{"formula": "SnSb2Se2Te2", "sg": "R3m, #160", "case": "2D sheet, 1-layer", "xc": "PBEsol+D3(BJ)", "remark": "doubtful", "ionization energy [eV]": 5.1}